Simulation summary

GGA-PBEsol gives PbTe2 (I4/mcm) a DOS within ~0.2 eV of E_F of 0.187 states/eV per atom.

r²SCAN predicts that a neutral Ga vacancy (VGa) (site 3 of 8) in ordered GaAs0.375Sb0.625 (Pm) (32 atoms per supercell, pure elements as reference) has a defect formation energy of 3.21 eV.

rev-vdW-DF2 predicts that ScSnSbTe4 (Cm) has an orientationally averaged effective hole mass (harmonic average) of 0.383 m₀.

HLE16 predicts that a neutral Ta vacancy in LiBa4Ta3O12 (Im-3m) (40-atom cell) has a net spin magnetisation per cell of 4.998 Bohr magnetons and a largest atomic spin magnetic moment of 1.006 Bohr magnetons.

r²SCAN+D3(BJ) predicts that a 2D form of HfTiSnS6 (Cm) (2-layer stack) has a m_e* of 0.58 m₀.

r²SCAN predicts that BaCaIrZn6 (P3m1) has a DOS within ~0.4 eV of E_F of 0.428 states/eV per atom.

LDA predicts that the (10-10) surface of WNi2 (P6/mmm) (7.0 Å film) has a calculated VBM–CBM gap of 0.00 eV.

GGA-PBEsol predicts that the Na2HgF4(010) surface (C2/m) (thickness t = 5.1 Å) has a CBM depth below vacuum of 3.79 eV.

r²SCAN gives the Mg8Pt2Ni(110) surface (C2/m) (thickness t = 12.8 Å) a γ_surf of 1.07 J m⁻².

GGA-PBEsol predicts that neutral Cu in an interstitial position (Cu(i)) in Cd10SSe5Te4 (P1) (40 atoms per supercell, pure elements as reference) has a defect formation energy of 1.44 eV.

r²SCAN predicts that Ta6Ag3Au (Amm2) has a bulk modulus B_0 of 183 GPa.

r²SCAN gives Pb substituting for Sb in MgNi2Sb (Fm-3m) (1 in 8) a substitution energy of 0.81 eV.

HSE predicts that ScAgHfSe4 (Imma) has an E_form of -1.42 eV per atom.

GGA-PBEsol gives the (100) surface of WTiO4 (P21212) (9.3 Å film) an ionization potential (IP) of 5.21 eV.

r²SCAN predicts that an As-on-N substitution (AsN) (site 3 of 3) in Ga4Al2N5P (R3) (1-in-10 replacement) has a calculated widest DOS gap near the Fermi level E_F of 0.981 eV and a calculated HOMO-LUMO gap of 0.981 eV.

r²SCAN+SOC predicts that a Zn-on-Au substitution (ZnAu) in Sc4AuCu2Ga (R-3m) (1-in-4 replacement) has a DOS within ~0.4 eV of E_F of 0.658 states/eV per atom.

r²SCAN predicts that NbMo17C9 (Cm) has an a of 10.89 angstrom, a length of lattice vector b of 9.046 angstrom and a c-axis lattice parameter of 7.056 angstrom.

optB86b-vdW gives potassium hexafluorohafnate (P-62m) a volume of 13.6 Å3/atom.

BEEF-vdW predicts that the RuNi4(010) surface (Immm) (thickness t = 5.3 Å) has a magnetization M of 0.50 μ_B/atom.

PET-MAD-S 1.6 (machine-learned potential) gives Ta5W4Pd (P4/mmm) a single-crystal elastic constant C44 of 73.05 GPa, a ν_H of 0.350, an aggregate compressional wave velocity V_P of 3.966 km s⁻¹, an isotropic aggregate V_S of 1.907 km s⁻¹ and a Debye characteristic temperature from elastic data of 249.2 K.

r²SCAN predicts that the CaPdZn2Ge(100) surface (Imm2) (thickness t = 4.1 Å) has a work function Φ of 3.91 eV.

r²SCAN predicts that the cryolite-type sodium hexafluoroscandate(001) surface (thickness t = 16.2 Å) has an ionization potential (IP) of 7.92 eV.

GGA-PBEsol gives a neutral In-on-La antisite (InLa) in LaInO (P4/nmm) (supercell size: 24 atoms) a DOS within ~0.4 eV of E_F of 0.392 states/eV per atom.

r²SCAN predicts that GaB4P5 (R3m) has a DOS within ~0.4 eV of E_F of 0.071 states/eV per atom.

HSE gives the HfTaNb2C4(11-20) surface (R3m) (thickness t = 4.8 Å) (remark: doubtful: it includes the strain energy of another functional's geometry) a γ_surf of 3.72 J m⁻².

r²SCAN predicts that CaTaNbRu3 (I4/mmm) has a bulk modulus B_0 of 142 GPa.

mBEEF predicts that the (001) surface of Ti2Ga (Cmcm) (9.1 Å film) (remark: doubtful: it includes the strain energy of another functional's geometry) has a γ_surf of 1.89 J m⁻².

TM gives CaNiSiGe2 (I4mm) (remark: doubtful: it includes the strain energy of another functional's geometry) an E_form of -0.50 eV per atom.

TM predicts that the PtAu3(110) surface (Pmmm) (thickness t = 7.0 Å) (remark: doubtful) has a DOS within ~0.2 eV of E_F of 0.409 states/eV per atom.

HSE gives the Au3In3Sn(11-20) surface (R-3) (thickness t = 8.2 Å) a work function Φ of 4.22 eV.

GGA-PBEsol predicts that Rh4Co5 (I4/mmm) has a wavenumber of the lowest-lying optical phonon at the Brillouin zone centre (negative if imaginary) of 142.4 cm^-1.

DSH predicts that an Ag-on-Cu substitution (AgCu) in K5CuSb2 (R-3m) (1-in-4 replacement) has a calculated widest DOS gap near the Fermi level E_F of 1.869 eV and a calculated HOMO-LUMO gap of 1.869 eV.